Calculated properties

## hexagonal Nb3 Ni2 [#194]
HSE06 results
calculated band gap: 0.00 eV